Computed values

Compound  Symmetry  Method  Elastic stiffness C11 [GPa]  Elastic stiffness C12 [GPa]  Elastic stiffness C13 [GPa]  Elastic stiffness C22 [GPa]  Elastic stiffness C23 [GPa]  Elastic stiffness C33 [GPa]
F5NiY  C2/c  r2SCAN+U  224  40.5  72.7  162  75.3  145